Calculated properties

WTaZr8 [#2] / rev-vdW-DF2 (remark: doubtful: it includes the strain energy of another functional's geometry) / excess enthalpy over a mechanical mixture of I4/m Zr4W and I4/m Zr4Ta: -2.738 meV atom⁻¹
SrRh2B2N [I4/mmm], at 2.5 GPa / HSEsol / calculated band gap Eg: 0.00 eV
GaCu2BTe2Se2 [#5] / r²SCAN / hole effective mass mh* harmonically averaged over directions: 0.266 m₀ / highest Gamma-point phonon wavenumber of the calculated cell: 527.6 cm^-1 / excess enthalpy over a mechanical mixture of I-4 Cu2GaBSe4 and I-4 Cu2GaBTe4: 26.66 meV atom⁻¹
ZnCdSi2Sb3P [#1] / GGA-PBEsol / isotropic aggregate VP: 4.472 km s⁻¹ / transverse acoustic velocity vT in polycrystalline form: 2.468 km s⁻¹ / Debye temperature from elastic constants: 276.6 K
SnCu2MgSe4 [#82] / r²SCAN / lowest q = 0 optical phonon frequency ν_opt (minus sign if imaginary): 59.05 cm^-1
Ti2W5Ta [#139] / PET-OMat-S (machine-learned potential) / lowest q = 0 optical phonon frequency ν_opt (minus sign if imaginary): 116.0 cm^-1
MoZrHf2Se8 [#12] / vdW-DF-C09 (remark: not the ground state; doubtful: it includes the strain energy of another functional's geometry) / formation energy: -1.10 eV/atom
Ti2TaMo3 [Cmmm], -1% uniaxial strain along [100] / EAM (force field) / strain energy per atom: 1.223 meV atom⁻¹ / uniaxial stress (tension positive): -2.373 GPa